Computed values

r²SCAN run on Li3PaO4 (P2/c) finished: D_calc = 5.87 g/cc, crystal binding energy relative to isolated atoms = 5.66 eV atom⁻¹
GGA-PBE run on Cs₃KAg₄ (Pm3̄m, No. 221) finished: D_calc = 3.30 g/cc, energy above the convex hull of competing phases = 127 meV per atom, crystal binding energy relative to isolated atoms = 1.52 eV atom⁻¹
r²SCAN run on CsCo3S4 (Ima2) finished: D_calc = 3.47 g/cc, energy above the convex hull of competing phases = 56 meV per atom, crystal binding energy relative to isolated atoms = 4.00 eV atom⁻¹
r²SCAN run on Li₂Ba (P6/mmm, No. 191) finished: D_calc = 2.14 g/cc, crystal binding energy relative to isolated atoms = 1.69 eV atom⁻¹, DOS at the Fermi level = 0.68 per eV per atom
r²SCAN run on DyPtSn (P6̄2m, No. 189) finished: D_calc = 12.27 g/cc, DOS at the Fermi level = 0.286 per eV per atom
r2SCAN+rVV10 run on KLi₂CuCl₄ (I4̄2m, No. 121) finished: D_calc = 2.50 g/cc, energy above the convex hull of competing phases = 71 meV per atom, crystal binding energy relative to isolated atoms = 3.42 eV atom⁻¹
r²SCAN run on TlCu₃O₂ (P3̄m1, No. 164) finished: D_calc = 7.31 g/cc
r2SCAN+rVV10 run on Cs₄BiBr₃ (C2/m, No. 12) finished: D_calc = 4.93 g/cc, energy above the convex hull of competing phases = 38 meV per atom, crystal binding energy relative to isolated atoms = 2.91 eV atom⁻¹
r²SCAN run on CdGeO₃ (cadmium metagermanate) (I4̄2d, No. 122) finished: D_calc = 4.88 g/cc, energy above the convex hull of competing phases = 127 meV per atom, crystal binding energy relative to isolated atoms = 4.21 eV atom⁻¹ [lab value: CdGeO3 (diopside type, C2/c): density = 5.7 g/cm³ (direct density measurement)]
r2SCAN+D4 run on (PI₃)(P₄O₉) (R3m, No. 160) finished: D_calc = 2.97 g/cc, energy above the convex hull of competing phases = 77 meV per atom
r²SCAN run on Ba2TcO4 (I4/mmm) finished: D_calc = 6.67 g/cc, energy above the convex hull of competing phases = -25 meV per atom, crystal binding energy relative to isolated atoms = 5.67 eV atom⁻¹
r²SCAN run on MnSc₂CrO₆ (P2₁/c, No. 14) finished: D_calc = 4.75 g/cc, energy above the convex hull of competing phases = 41 meV per atom, crystal binding energy relative to isolated atoms = 6.21 eV atom⁻¹